PET-OMat-S (machine-learned potential) run on CoMo2 in I4/mcm, no. 140 finished: volume = 14 Å³/atom